Calculated properties

crystal & space group & case & theory & remark & enthalpy relative to the C2/m structure [meV/atom] \\
\hline
bismuth phosphide BiP & R-3m & under 0.5 GPa & HSE06 & doubtful: it includes the strain energy of another functional's geometry & 128.1 \\